Simulation summary

At the DD-PBE0 on HSE06 geometries level, a Nb–Sn defect pair (Nb_{Hf}–Sn_{Hf}) in m-HfO2 (charge 0, spin 1/2, about C1 symmetry, nucleus: Hf with 7 O at 2.05 to 2.25 Å, 3.4 Å from the atom with the most spin) (remark: hardly checked against measurements for such a metal; the isotropic part lacks core polarization) shows a Hf-177 isotropic HFCC of 8.19 MHz and a ¹⁷⁷Hf anisotropic hyperfine parameter b (A∥ = a + 2b) of 0.56 MHz.